Calculated properties

Crystal, Symmetry, Theory, Cell volume per atom [Å³/atom]
indium monoselenide, R-3m, HSE06+D3, 30